We ran r2SCAN with semicore states on the 12 Zn atoms in a-InGaZnO (In:Ga:Zn = 3:2:1) (quenched, defect-free, sample ID 2) (remark: such values missed their lab check; a learned potential made the glass) and found that its mean absolute ⁶⁷Zn quadrupolar coupling constant C_Q over all sites is 22.5 MHz, its mean absolute ⁶⁷Zn C_Q of the 8 ZnO4 sites is 23.0 MHz and its mean absolute ⁶⁷Zn C_Q of the 4 ZnO5 sites is 21.4 MHz.
When the 36 Zn atoms in amorphous In-Ga-Zn oxide (In:Ga:Zn = 5:1:6) (defect-free, quenched sample 4) is calculated with DFT (r2SCAN) (remark: such values missed their lab check; a learned potential made the glass), the mean absolute ⁶⁷Zn quadrupolar coupling constant C_Q over all sites is 20.1 MHz, the mean absolute ⁶⁷Zn C_Q of the 28 ZnO4 sites is 20.5 MHz and the mean absolute ⁶⁷Zn C_Q of the 8 ZnO5 sites is 18.6 MHz.